{"formula": "Be6BPO4N4", "sg": "Pmn21, no. 31", "xc": "hybrid DFT (HSE06)", "calculated bandgap [eV]": 6.56}